Simulation summary

Task: estimate the transition-state theory on HSE06-D3(BJ)//r2SCAN+rVV10 result for the reaction Ru(dmbd)(CO)3 → Ru(dmbd)(CO)2* + CO (Ru(dmbd)(CO)3 = tricarbonyl(2,3-dimethylbutadiene)ruthenium) at a full inhibitor layer of acetylacetone (enol) (bound by Hacac + NH2* → C5H7O2* + NH3; 3.4 per nm²), less one molecule per cell, on amorphous Si3N4 with 4.3 NH2 and 4.3 NH per nm² (1.16 nm² cell, gas at 10 Pa) (remark: not checked against measurements; a higher saddle may lie on the way; a spectator ligand has slipped on or left its metal; from a constrained structure, not a true saddle; its edge-sharing tetrahedra may be unusually reactive; one patch of a glass that a learned potential made; the constraint may raise the top; the slab has a lower form; the true top may be higher; with estimated vibrations).
Answer: log10 of the rate constant from the adsorbed state in s⁻¹ at 250 °C -22.0

Task: estimate the transition-state theory on HSE06-D3(BJ)//r2SCAN+rVV10 result for the reaction O-H* + HfCp2Me2 → O-Hf(C5H5)Me2* + CpH (HfCp2Me2 = bis(cyclopentadienyl)dimethylhafnium) on amorphous Al2O3 with 7.2 OH per nm² (1.11 nm² cell, gas at 10 Pa) (remark: r2SCAN+rVV10 missed its lab check on sticking probabilities; a lower path may exist; includes a surface proton's move; one patch of a glass that a learned potential made; the slab has a lower form; with estimated vibrations).
Answer: log10 of the rate constant from the adsorbed state in s⁻¹ at 250 °C 6.0

Q: What does transition-state theory on optB88-vdW//r2SCAN+rVV10 give for the reaction Ru(tmm)(CO)3 → C7H5O3Ru* + H* (by C-H scission; Ru(tmm)(CO)3 = tricarbonyl(trimethylenemethane)ruthenium) at a full inhibitor layer of hexanethiol (bound by HexSH → C6H13S* + ½ H2; 5.7 per nm²), less one molecule per cell, on clean Ru(0001) (1.57 nm² slab cell, gas phase at 10 Pa) (remark: not checked against measurements; with estimated vibrations)?
A: The log10 of the rate constant from the adsorbed state in s⁻¹ at 250 °C is -2.0.

Task: estimate the transition-state theory on HSE06-D3(BJ)//r2SCAN+rVV10 result for the reaction [C4H12NSi]* + Mo(C6H6)2 → [C4H12NSi]Mo(C6H6)* + C6H6 at a full inhibitor layer of bis(dimethylamino)dimethylsilane (bound by SiMe2(NMe2)2 + H* → SiC4H12N* + C2H7N; 2.1 per nm²), less one molecule per cell, on non-crystalline SiO2 with 4.1 surface OH groups per square nanometer (1.45 nm² slab cell, gas phase at 10 Pa) (remark: not checked against measurements; from a constrained structure, not a true saddle; one patch of a glass that a learned potential made; the reference layer relaxed to a lower form; the slab has a lower form; with estimated vibrations).
Answer: log10 of the rate constant from the adsorbed state in s⁻¹ at 250 °C -15.6

Q: What does transition-state theory on rev-vdW-DF2//r2SCAN+rVV10 give for the reaction HfCp(NMe2)3 → Hf(C5H5)(NMe2)2* + NMe2* (HfCp(NMe2)3 = (cyclopentadienyl)tris(dimethylamido)hafnium) at a full inhibitor layer of ethanol (bound by EtOH → C2H5O* + ½ H2; 6.7 per nm²) on bare W(110) (1.48 nm² cell, gas at 10 Pa) (remark: not checked against measurements; from a constrained structure, not a true saddle; the inhibitors move aside, over an unknown barrier; with estimated vibrations)?
A: The log10 of the rate constant from the adsorbed state in s⁻¹ at 250 °C is -42.8.

Task: estimate the transition-state theory on optB88-vdW//r2SCAN+rVV10 result for the reaction Mo(NtBu)2(NMe2)2 → Mo(NtBu)2(NMe2)* + NMe2* (Mo(NtBu)2(NMe2)2 = bis(tert-butylimido)bis(dimethylamido)molybdenum) at a full inhibitor layer of butylphosphonic acid (bound by BuPO3H2 → PC4H10O3* + ½ H2; 5.9 per nm²), less one molecule per cell, on clean Mo(110) (1.54 nm² slab cell, gas phase at 10 Pa) (remark: not checked against measurements; a surface atom is drawn up, over an unknown barrier; from a constrained structure, not a true saddle; its electronic state is in doubt; the inhibitors move aside, over an unknown barrier; the reference layer relaxed to a lower form; the top may be a constrained point on the way into the layer; with estimated vibrations).
Answer: log10 of the rate constant from the adsorbed state in s⁻¹ at 250 °C -70.6

Q: What does transition-state theory on rev-vdW-DF2//r2SCAN+rVV10 give for the reaction O-H* + HfCp(NMe2)3 → O-Hf(C5H5)(NMe2)2* + HNMe2 (HfCp(NMe2)3 = (cyclopentadienyl)tris(dimethylamido)hafnium) at a full inhibitor layer of hexanethiol (bound by HexSH + OH* → C6H13S* + H2O; 4.2 per nm²), less one molecule per cell, on non-crystalline HfO2 with 6.7 surface OH groups per square nanometer (1.19 nm² slab cell, gas phase at 10 Pa) (remark: not checked against measurements; a surface atom is drawn up, over an unknown barrier; an unconfirmed saddle; one patch of a glass that a learned potential made; with estimated vibrations)?
A: The log10 of the rate constant from the adsorbed state in s⁻¹ at 250 °C is -9.8.

Q: What does transition-state theory on rev-vdW-DF2//r2SCAN+rVV10 give for the reaction [C4H7O]* + MoF6 → F* + [C4H7O]MoF5* at a full inhibitor layer of butanal (bound by butanal → C4H7O* + ½ H2; 5.6 per nm²) on bare TiN(100) slab (1.78 nm² slab cell, gas phase at 10 Pa) (remark: not checked against measurements; from a constrained structure, not a true saddle; the adsorbed precursor is ionized, so this holds only at about one per cell; the top may be a constrained point on the way into the layer; with estimated vibrations)?
A: The log10 of the rate constant from the adsorbed state in s⁻¹ at 400 °C is 1.8.

Q: What does transition-state theory on optB88-vdW//r2SCAN+rVV10 give for the reaction [C2H5S]* + HfCp(NMe2)3 → NMe2* + [C2H5S]Hf(C5H5)(NMe2)2 (HfCp(NMe2)3 = (cyclopentadienyl)tris(dimethylamido)hafnium) at a full inhibitor layer of ethanethiol (bound by EtSH → C2H5S* + ½ H2; 6.1 per nm²), less one molecule per cell, on clean Cu(111) (1.48 nm² slab cell, gas phase at 10 Pa) (remark: not checked against measurements; from a constrained structure, not a true saddle; with estimated vibrations)?
A: The log10 of the rate constant from the adsorbed state in s⁻¹ at 250 °C is -13.0.